First-principles data

Formula & Symmetry & System & Method & Result \\
\hline
TiZnAl & P-6m2 & - & LDA (VWN) & density of states within about 0.2 eV of the Fermi level 0.470 states/eV per atom; mean Fermi velocity 3.424 10⁵ m/s \\
BaLaAuGa & F-43m & - & r2SCAN meta-GGA & density of states within about 0.2 eV of the Fermi level 0.726 states/eV per atom; mean Fermi velocity 4.906 10⁵ m/s \\
WRu₄Al₃ & P4/mmm & - & DFT-LDA & density of states within about 0.2 eV of the Fermi level 0.346 states/eV per atom \\
AlB2-type NbB2 & P6/mmm & +3.6% shear strain between [11-20] and [0001] & DFT-LDA & density of states within about 0.2 eV of the Fermi level 0.321 states/eV per atom; mean Fermi velocity 8.460 10⁵ m/s; energy relative to the unstrained cell 9.117 meV/atom; shear stress 9.025 GPa \\